Calculated properties

Task: estimate the DFT-r2SCAN result for a (10-12)-oriented surface of AlFe3Nb2 (P63/mmc, #194).
Answer: work function 3.91 eV

Task: estimate the r2SCAN+U result for Ga2MnSrO6 (C2/m, #12).
Answer: formation energy -2.33 eV/atom

Task: estimate the DFT-PBEsol result for a (0 1 3)-oriented surface of SnTl2S2 (Fddd, #70) (remark: perhaps lowered by a distortion).
Answer: surface energy 0.19 J/m2

Q: What does DFT-r2SCAN give for Cr3Ti2Ge4 (Pnma, #62)?
A: The density is 6.62 g/cm³, the energy above competing phases is 10 meV/atom, the cohesive energy is 4.22 eV/atom and the states at Fermi level is 0.60 per eV per atom.